Calculated properties

Mn on the Ti site at the (113) twin boundary in C54 TiSi2 (A = 0.72 nm² per solute, unit cell set with c > b > a) was studied in DFT-PBEsol (remark: not checked against measurements), where its minimum segregation energy over all sites, relative to a substitutional site in bulk TiSi2 (negative if bound) equals -1.02 eV.
Within DFT-PBEsol, AlN in the flat-layer P6_3/mmc-type hexagonal structure (planarity imposed), with Mg on 8.33% and Si on 8.33% of cation sites (epitaxially strained to the (0001) plane of the wurtzite phase at -1% biaxial strain, single Al40Mg4Si4N48 SQS) (remark: not checked against measurements) is found to have a relative energy with respect to the wurtzite film of 459.3 meV per formula unit.
The band of the bend of OH bonded to Si (mixed with the Si-O stretch of OH bonded to Si; motion of the slab's own bonds; the 3rd highest in wavenumber of 3 such; 2 modes per cell) at the reacting site before the step Zr-O-H* + HfCl4 → Zr-O-HfCl3* + HCl (earlier: ZrCl4 binds at O-H and loses Cl as HCl, then H2O replaces the grafted group's Cl with OH, releasing HCl (three times)) on α-cristobalite SiO2(101) with 4.9 single silanols per nm² (1.6 nm² cell) was studied in rev-vdW-DF2 (remark: not checked against measurements), where its absolute IR intensity A per cell (E-field perpendicular to the surface) equals 1.6 km/mol.
Within r²SCAN+rVV10, a surface S atom (bonded to 2 H and Zn; donating an H bond to Br, donating an H bond to S; level with the adsorbate-free surface's top heavy atom) beside reacted HBr (split into Br (on Zn) and H (on S)) on zinc-blende ZnS(110), with one H2S for each top Zn, a third of them split into SH and H (coverage 0.82 per nm²) (remark: the surface is metastable, as it has a lower form; other products may be lower) is found to have a S-H bond length (min) of 1.37 Å, a longest S–H bond of 1.39 Å, a bonded S–Zn distance of 2.40 Å, a hydrogen-bond distance from the donated H to the S acceptor of 2.37 Å and a hydrogen-bond distance from the donated H to the Br acceptor of 2.23 Å.
Within ωB97M-V//ωB97X-D3(BJ), gaseous AlMe2(PH3) (name: dimethyl(phosphine)aluminium) is found to have an anion ΔE_relax (neutral geometry → loosely bound fragments) of -0.35 eV.
A Sr–N defect pair (Sr_Zr–N_O) in monoclinic zirconia [No. 14] (charge +2, spin 1/2, on the O site with 3 Zr at a mean 2.09 Å, about C1 symmetry, nucleus: Zr with 6 O at 2.07 to 2.20 Å and 1 N at 2.41 Å, 2.41 Å from the atom with the most spin) was studied in r²SCAN on HSE06 geometries (remark: the isotropic part lacks core polarization; in a test radical the isotropic part was over 25% off the all-electron value), where its anisotropic component (A∥ − A_iso)/2 of the ⁹¹Zr hyperfine tensor equals 0.78 MHz.
An ordered alloy with In on 1 of 16 W sites in W [Im-3m] (neutral W15In cell of symmetry Pm-3m, in tension along [100], other stresses relaxed) was studied in DFT-r2SCAN, where its strain energy at 15% tensile strain equals 247.9 meV atom⁻¹, its strain energy at 17.5% tensile strain equals 302.8 meV atom⁻¹, its strain energy at 18.1% tensile strain equals 316.8 meV atom⁻¹, its strain energy at 18.8% tensile strain equals 330.0 meV atom⁻¹, its strain energy at 19.4% tensile strain equals 343.4 meV atom⁻¹ and its strain energy at 20% tensile strain equals 356.0 meV atom⁻¹.
Within DFT-r2SCAN, an H atom (neighbours In at 1.78 Å (which has 5 O); nearest O at 2.53 and 2.65 Å) at an O vacancy holding two H (charge 0; as two H on metals; the missing O was bonded to 1 In, 1 Ga and 1 Zn; nearest metals Zn at 2.1 Å, Ga at 2.2 Å, In at 2.6 Å, Ga at 2.8 Å and Zn at 3.1 Å) in amorphous 1:4:1 indium-gallium-zinc oxide (remark: such values missed their lab check, which had only other elements; a learned potential made the glass) is found to have a ²H quadrupole coupling constant C_Q of 0.049 MHz and an asymmetry parameter η of the electric field gradient tensor of 0.15.
Interstitial Ti in Zn4SeS3 [P-43m] (an ordered alloy, with the pure elements as reservoirs) was studied in DFT-HSE06 (remark: a lower state may be missing; a hybrid suits this metal reservoir poorly; not checked against measurements), where its defect formation energy E^f for a mid-gap Fermi level equals 0.91 eV, its q minimizing the formation energy E_f(q) at EF = Eg/2 above the VBM equals 2 e, its E_form at the VBM (q = +3) equals -2.42 eV, its E_form at the VBM (q = +2) equals -2.12 eV and its E_form at the VBM (q = +1) equals -0.24 eV.
An In atom (bonded to 5 O at 2.03 to 2.34 Å) in amorphous In2O3 (melt-quench model no. 5, without defects) was studied in r²SCAN with semicore states (remark: such values missed their lab check, which had only other elements; a learned potential made the glass), where its QCC C_Q for In-115 equals -280 MHz.
An O atom (in C5MoO5; bonded to C and Mo) of reacted Mo(CO)6 (split into C5MoO5 (on Ni) and CO (on Ni)) on adsorbate-free Ni(111) (surface concentration Γ = 1.20 nm⁻²) was studied in r²SCAN on r²SCAN+rVV10 geometries (remark: other products may be lower), where its Bader atomic charge q(O) in the electronic ground state equals -1.15 e, its Bader charge of O with the core hole (hole charge included) equals -0.75 e and its Bader electron gain ΔN of the adsorbate in response to core ionization (overestimates the transferred charge) equals 0.99.
A surface O atom (bonded to 2 Ti, and to O of the adsorbate; 2.0 Å below the adsorbate-free surface's top heavy atom) beside adsorbed atomic O on hydroxylated anatase TiO2(001) at a terminal OH coverage of 4.7 nm⁻² (surface concentration Γ = 0.78 nm⁻²) was studied in HSE06 ΔSCF on r²SCAN+rVV10 geometries (remark: the real surface's full reconstruction is left out; a bond of the surface opens; less sure, as electrons probably drifted into a level that the hole pulls down), where its O 1s core ionization energy (relative to the vacuum level of the surface with no adsorbate, calibrated using one experimental peak) equals 537.95 eV and its O 1s relative binding energy (substrate line set to zero) equals 2.20 eV.
Within r²SCAN on HSE06 geometries, Pt incorporated on the Mg sublattice in magnesium oxide [No. 225] (charge 0, spin 1, about Oh symmetry, nucleus: Pt with 6 O at 2.23 Å, part of the defect and with the most spin) (remark: transition-metal guests' couplings missed their lab check; much of the isotropic part may be the PAW potential's error; the orbital term is left out, and may be large; in a test radical the isotropic part was over 25% off the all-electron value) is found to have an isotropic hyperfine interaction a_iso with platinum-195 of -1232 MHz.
Within PBEsol at r²SCAN's lattice, a Si–In defect pair (Si_Ga–In_Ga) in wurtzite gallium nitride [No. 186] (charge +1, C1 symmetry, local vibrational mode: the highest of 7, mainly a stretch of N-Si) is found to have a harm. freq. of 787 1/cm.
The reaction O-H* + SiH3(NiPr2) → O-SiH3* + HNiPr2 (first ligand exchange) on OH- and H-covered AlN(10-10), each outermost Al bearing one OH and each outermost N one H (cell cross-section 0.93 nm² parallel to the surface) was studied in r²SCAN+rVV10 (remark: not checked against measurements), where its ΔE_ads before reaction (negative if bound) equals -0.67 eV, its overall reaction energy, from separated reactants to separated products equals -0.80 eV, its product-complex energy relative to the separated reactants (products adsorbed, not yet desorbed) equals -1.46 eV and its desorption energy of the gaseous product equals 0.65 eV.
An O atom (neighbours Zn at 1.96 Å (which has 4 O), In at 2.15 Å (5 O), In at 2.27 Å (6 O), In at 2.33 Å (6 O); 2.14 Å from the defect) at an O vacancy (charge +2; the missing O was bonded to 2 In and 2 Zn; nearest metals Zn at 2.2 Å, In at 2.3 Å, In at 2.5 Å, Zn at 2.5 Å and In at 3.4 Å) in amorphous 10:1:1 indium-gallium-zinc oxide was studied in LAK ΔSCF on r²SCAN geometries (remark: not checked against measurements; a learned potential made the glass; without the cell's charged background, about 0.2 eV higher per unit of positive charge), where its O 1s core-level binding energy shift relative to the O average in the defect-free film equals -0.04 eV.
one Ne atom on free-standing pristine monolayer InSe (at the transition state for permeation) was studied in r²SCAN+rVV10, where its max. atomic displacement (sheet) equals 0.25 Å, its sheet deformation energy equals 0.57 eV and its total magnetic moment equals 0.00 Bohr magnetons.
Within rev-vdW-DF2, the band of the Si-N stretch of NH2 bonded to Hf and Si (one mode per cell) at the reacting site after the step N-H* + Hf(NMe2)4 → N-Hf(NMe2)3* + HNMe2 on β-phase Si3N4 (0001) surface with areal densities of 6.0 NH2/nm² and 6.0 NH/nm² (cell covering 1.5 square nanometres) (remark: such values missed their lab check in r2SCAN+rVV10; the product may have lower forms) is found to have a harm. freq. of 766 1/cm.
The reaction Si-H* + Al(acac)3 → Si-Al(acac)2* + Hacac (ligand exchange on a hydrogen-ended surface) on Si(100)-(2×1), with one H on each dimer atom (1.18 nm² cell) was studied in rev-vdW-DF2//r²SCAN+rVV10 (remark: not checked against measurements; crowded by its periodic images), where its ΔE‡ relative to the adsorbed reactants equals 2.26 eV, its ΔETS (vs. separated reactants) equals 1.57 eV and its reverse activation barrier Ea,r with respect to the adsorbed products equals 0.20 eV.
Al(CH3)Cl2* → Al(CH3)Cl* + Cl* on the Al-terminated NiAl(100) surface was studied in rev-vdW-DF2, where its Al-Cl bond length in the transition state (breaking bond) equals 3.27 Å, its abs(ν_imag) at the TS, rigid slab equals 84 1/cm, its net adsorbate charge at the transition state from Bader analysis equals -1.48 e and its zero-point vibrational energy correction to the forward reaction barrier equals -0.02 eV.
the hydrolysis of the Si-Si bond in SiF3-Si(OH)3 (a cluster model of silicon) in aqueous solution (microsolvated by 3 additional waters, in pure water, associative channel) was studied in ωB97M-V/SMD//B3LYP-D4 (remark: this method missed its lab check), where its gas-phase electronic contribution to the activation free energy at 25 °C equals 20.7 kJ mol⁻¹, its continuum solvation contribution to ΔG‡ at 25 °C equals 12.7 kJ mol⁻¹, its zero-point correction to the Gibbs free energy barrier at 25 °C equals 7.5 kJ mol⁻¹, its thermal enthalpy term ΔH‡_therm of the Gibbs energy of activation at 25 °C equals -3.8 kJ mol⁻¹ and its −TΔ‡S (25 °C) equals 50.9 kJ mol⁻¹.
Within ωB97M-V/SMD//B3LYP-D4, hydrolytic cleavage of the B–N bond of the BN cluster B(NH2)2-NHB(NH2)2 in aqueous solution (microsolvated by 3 additional waters, in pure water, associative channel) (remark: this method missed its lab check) is found to have an Eel(INT3, adduct) − Eel(separated reactants) of -25.4 kJ mol⁻¹, a ΔE_elec of TS4 (B–N cleavage) vs. separated reactants of -7.2 kJ mol⁻¹ and a product complex (PC) electronic energy relative to infinitely separated reactants of -73.6 kJ mol⁻¹.
Within G0W0@ωB97X-D3(BJ)//ωB97X-D3(BJ), gaseous TaFCl3 (name: trichlorofluorotantalum) (remark: not checked against measurements) is found to have an IE of occupied level 1, numbered from the top with degenerate levels merged of 7.8 eV, an IE of occupied level 2, numbered from the top with degenerate levels merged of 12.1 eV, an IE of occupied level 3, numbered from the top with degenerate levels merged of 12.5 eV, an IE of occupied level 4, numbered from the top with degenerate levels merged of 13.0 eV, an IE of occupied level 5, numbered from the top with degenerate levels merged of 13.3 eV and an IE of occupied level 6, numbered from the top with degenerate levels merged of 13.7 eV.
single Zr atom on free-standing ML 1T-HfSe2 with a top-bottom Se vacancy pair at the shortest possible separation (at the saddle point for penetration through the sheet) was studied in r²SCAN+rVV10 (remark: the spin state depends on the k-mesh), where its site-projected moment of Zr (Hirshfeld scheme) equals 1.68 Bohr magnetons and its net spin moment equals 2 Bohr magnetons.
Within r²SCAN+rVV10 on rescaled r²SCAN geometries, F trapped at a vacancy of Ta in TaB2 [P6/mmm] (F next to 1 B, host B displaced off the lattice sites, including the vacancy's formation, F taken from HF with release of H2, removed Ta referred to the pure element) (remark: not checked against measurements; the real crystal is probably full of vacancies, unlike this ideal one) is found to have a solution energy E_sol excluding zero-point energy of 2.52 eV and an energy of solution corrected for zero-point vibrations using r2SCAN frequencies of 2.50 eV.
MoBr4 adsorbed on Mo(110) already carrying 10.7 NH adsorbates per square nanometre (1.12 nm² of surface per periodic cell) was studied in optB88-vdW//rev-vdW-DF2 (remark: the same calculation in rev-vdW-DF2 missed its lab check on clean surfaces; an adsorbed state may be short-lived; it may split as it lands; the clean surface was searched harder than the layer), where its change in adsorbate binding energy from the clean surface (positive = weakened, negative = strengthened) equals 3.15 eV.
I at a vacancy trap on the Ta sublattice of tantalum nitride [No. 187] (I neighboring 6 N and 8 Ta, vacancy creation included, reference states: I2(g) for added I, elemental tantalum for removed Ta) was studied in PBEsol on rescaled r²SCAN geometries (remark: not checked against measurements), where its solution energy E_sol excluding zero-point energy equals 8.15 eV and its energy of solution corrected for zero-point vibrations using r2SCAN frequencies equals 8.18 eV.
Within RPBE//rev-vdW-DF2, the reaction Al(C2H5)3* → Al(C2H5)2* + C2H5* on the Al/Ir termination of IrAl(110) precovered by CH2CHCH2 at 2.9 per nm² (1.02 nm² of surface per periodic cell) (remark: an adsorbed state may be short-lived; it may split as it lands; the barrier may be too high, as the path starts above the reactants' lowest state; the layer rearranges into a higher form than its reference, and a lower one may exist; no saddle was found on the path; the reactant is unbound in this method, so this means little) is found to have an energy of the highest point on the proposed path relative to the adsorbed reactant of 1.36 eV.
Within r²SCAN with semicore states, an O atom (bonded to 2 Ga and 2 Zn at 1.94 to 2.04 Å) in amorphous Ga-Zn-O with Ga:Zn = 2:1 (melt-quench model no. 8, without defects) (remark: such values missed their lab check; a learned potential made the glass) is found to have a ¹⁷O C_Q of -2.21 MHz.
A H–Sn defect pair (H_i–Sn_Hf) in m-hafnium oxide (spin magnetic moments of 1 and 0 μB in charge states 0 and -1, respectively, metastable in charge state -1) was studied in DFT-r2SCAN (remark: one charge is never the lowest (negative U)), where its mass-weighted atomic displacement between the relaxed 0 and -1 charge states equals 1.92 amu^½ Å and its largest atomic displacement between the 0 and -1 charge states equals 0.17 Å.
The reaction O-H* + SiCl4 → O-SiCl3* + HCl (first ligand exchange) on OH/H-terminated Ge(100)-(2×1), one of each per dimer, with all OH groups on the same side of the dimer row (cell cross-section 1.28 nm² parallel to the surface) was studied in RPBE//r²SCAN+rVV10 (remark: not checked against measurements), where its ΔE_ads before reaction (negative if bound) equals 0.85 eV, its overall reaction energy, from separated reactants to separated products equals 0.22 eV, its product-complex energy relative to the separated reactants (products adsorbed, not yet desorbed) equals 0.33 eV and its desorption energy of the gaseous product equals -0.11 eV.
Within LAK ΔSCF on r²SCAN geometries, an O atom (bonded to 1 Nb at 1.80 Å and 1 Ru at 2.05 Å with an angle of 98°; bonded to the added Nb; 2.1 Å into the amorphous SiO2 from the electrode's outer plane) at Nb on Si's site (2.5 Å into the amorphous SiO2 from the electrode's outer plane) in a stack of Ru(0001)/a-SiO2/Ru(0001) (+1.1 O/nm²) (remark: atoms' shifts narrowly missed their lab check; one small model of the interface; the oxide's binding energies are probably too high) is found to have an O 1s core-electron binding energy (CEBE) from the Fermi level, with one-line calibration to experiment of 530.00 eV.